Crystal	Case	Method	Largest atomic spin magnetic moment [μ_B]
BiSbSeTe2	bromine at the tellurium position (next to 3 Bi) in a sheet, 7.14% Br-doped	HSE06	0.043